DFT results

| crystal | space group | system | theory | result | experiment |
|---|---|---|---|---|---|
| cubic Be4S3O | #215 | - | r2SCAN0+SOC | theoretical smallest direct gap 4.499 eV | - |
| tetragonal SnMgO2 | #107 | (100) biaxial strain, ε = +0.5% | rVV10 | volume 17.7 Å³/atom | - |
| tetragonal Zn2MgBeS4 | #111 | -1.5% biaxial strain in (100), no Poisson relaxation | DD-r2SCANH | theoretical smallest direct gap 4.980 eV | - |
| rhombohedral BiNaSeTe | #160 | - | vdW-DF-C09 | elastic constant C33 46.97 GPa; elastic constant C44 24.17 GPa; Poisson's ratio (Hill average) 0.253; longitudinal speed of sound in a polycrystal 3.208 km/s; transverse speed of sound in a polycrystal 1.845 km/s; elastic Debye temperature 197.6 K | - |
| rhombohedral Au3K3P2 | #166 | - | GAM | theoretical smallest direct gap 1.379 eV | - |
| Y3CuSnS7 | P63 | +2% biaxial strain in the (0001) plane | DFT-r2SCAN | lattice constant a 9.931 Å; lattice constant c 6.100 Å; density 4.292 g/cm³; mean distance to the nearest neighbour 2.423 Å; shortest distance from Cu to its first shell of neighbours 2.227 Å; longest distance from Cu to its first shell of neighbours 2.227 Å | unstrained Y3CuSnS7 (hexagonal, P63): a = 9.67 Å, density = 4.468 g/cm³ (calculated from X-ray cell) |
| trigonal ordered Ba0.5Sr0.5AgP | #164 | (0001) biaxial strain, ε = -2.4% | N12 | lowest optical phonon at the zone centre (negative if imaginary) 83.93 cm⁻¹ | - |
| cubic RhNaCs2Cl6 | #225 | - | DFT-r2SCAN | hole mass (harmonic mean over directions) 3.435 m_e | - |